{"formula": "vacuum-separated HfO2 (011) slab containing 4 cation planes and constructed from the non-centrosymmetric orthorhombic structure (space group Pca2_1)", "case": "bulk polarization along c, pristine surfaces", "xc": "r²SCAN+rVV10", "remark": "not checked against measurements; it may have no barrier to the lower form; only metastable", "average metal–oxygen bond distance for O bonded to 2 cations at the negatively poled surface [Å]": 2.00, "mean Bader charge on O atoms coordinated to 2 cations on the negatively poled surface [e]": -1.25, "average metal–oxygen bond distance for O bonded to 3 cations at the negatively poled surface [Å]": 2.13, "mean Bader charge on O atoms coordinated to 3 cations on the negatively poled surface [e]": -1.32}